Computed values

HSE06 gives a (10-11) slab of RhPt2Sn4 (R-3m, no. 166) (t_film = 3.6 Å) (remark: doubtful: the k-mesh, or the interpolation on it, may be too coarse) a density of states within about 0.2 eV of the Fermi energy of 0.354 states/eV per atom.
r2SCAN predicts that a (100) slab of UIr2Ge2 (P4/nmm, no. 129) (t_film = 6.2 Å) (remark: not the ground state) has a density of states within about 0.2 eV of the Fermi energy of 0.721 states/eV per atom, a spin polarization around the Fermi energy of 47.68 % and a maximum atom-resolved spin moment of 2.501 μB.
PET-MAD-S 1.6 (machine-learned potential) predicts that Sc4Hf3TiIr6 (Cm) has an E_form of -1.0 eV per atom.
MACE-MPA-0 (machine-learned potential) gives ScInSi2O7 (C2, no. 5) a G_H of 64.73 GPa, an E_Hill of 169.8 GPa, a largest normal-mode wavenumber at the simulation cell's Brillouin-zone center of 1083 1/cm, a ν_VRH of 0.311, a longitudinal wave velocity of the polycrystalline aggregate of 7.630 km/s and a transverse sound velocity v_t of the polycrystalline aggregate of 3.992 km/s.
HSE06 gives a Ti(Ta) center (site 2 of 4) in Ta7Mo (P2/m, no. 10) (substituted fraction x = 1/28) a ΔE_sub of 0.2 eV.
PBEsol+D3(BJ) predicts that a (010) slab of Ag2ClBr (Fmm2, no. 42) (t_film = 11.8 Å) has an electron affinity (EA) of 4.4 eV.
HSE06 predicts that a (001) slab of Ba3Si2As4 (C2/c, no. 15) (t_film = 6.5 Å) has a mean nearest-neighbor separation of 2.627 Å, a separation of the film's two opposite outermost atomic planes of 3.526 Å and a shortest interatomic distance of 2.283 Å.
PBEsol predicts that a (001) slab of CrIr2 (Cmcm, no. 63) (t_film = 8.5 Å) has a workfunction of 5.3 eV.
PBEsol gives Ga4Al6P2Sb3As5 (C2, no. 5) (remark: doubtful: it relaxed to a cell whose proportions differ from the given one's by over 8%) an E_form of -0.3 eV per atom.
PBEsol gives Mg substituting for Ag in AgSnBi (F-43m) (1 in 8) a ΔE_sub of -0.3 eV.
HSE06 gives a (110) slab of beta-tungsten (t_film = 8.0 Å) (remark: doubtful: it includes the strain energy of another functional's geometry) a surface energy of 4.1 J m⁻². In the lab, W (Im-3m) shows a mean surface energy of 2.9 J/m².
PBEsol gives Y2Pd5PtSi (Cm, no. 8) a density of states within about 0.4 eV of the Fermi energy of 0.331 states/eV per atom.